First-principles data

According to harmonic transition-state theory on RPBE//rev-vdW-DF2, the reaction Ir(EtCp)(CO)2* → Ir(EtCp)(CO)* + CO* on Ir(111) precovered with 5.6 NH per nm² (slab area 1.61 × 10⁻¹⁴ cm² per cell) (remark: the layer has a lower arrangement that the search missed; the barrier may be too high, as the path starts above the reactants' lowest state; the layer rearranges into a higher form than its reference, and a lower one may exist; the search may have missed a lower arrangement of the layer; may be too fast, as any rise to the separated fragments isn't counted) has a log10 of the reaction probability per collision from the gas (300 °C, if the layer doesn't block it) of -14.5.
At the harmonic transition-state theory on rev-vdW-DF2 level, CpRu(CO)2(C2H5)(ads) → CpRu(CO)2(CHCH3)(ads) + H(ads) on Ru(101̄5) at a C₂H₅ precoverage of 4.1 nm⁻² (slab area 1.69 × 10⁻¹⁴ cm² per cell) (remark: this method missed its lab check on clean surfaces' barriers; any barrier to entering the layer is left out; may be too fast, as any rise to the separated fragments isn't counted) shows a log10 of the reaction probability per collision from the gas (300 °C, if the layer doesn't block it) of 0.0.
At the harmonic transition-state theory on optB88-vdW//rev-vdW-DF2 level, the reaction MoCp(CO)2(NO)* → Mo(cyclo[CCHCHCHCH])(CO)2(NO)* + H* on Mo(110) precovered with 11.4 O per nm² (slab area 1.75 × 10⁻¹⁴ cm² per cell) (remark: the same calculation in rev-vdW-DF2 missed its lab check on clean surfaces' barriers; the layer has a lower arrangement that the search missed; the layer rearranges into a higher form than its reference, and a lower one may exist; may be too fast, as any rise to the separated fragments isn't counted) shows a log10 of the reaction probability per collision from the gas (300 °C, if the layer doesn't block it) of 0.0.
At the harmonic transition-state theory on rev-vdW-DF2 level, the elementary step *(CH₃)₂NNH₂ → *CH₃N(CH₂)NH₂ + *H on Rh(111) in the presence of 1.9 adsorbed MeCp per nm² (slab area 1.57 × 10⁻¹⁴ cm² per cell) (remark: this method missed its lab check on clean surfaces' barriers; any barrier to entering the layer is left out; may be too fast, as any rise to the separated fragments isn't counted) shows a log10 of the reaction probability per collision from the gas (300 °C, if the layer doesn't block it) of -0.1.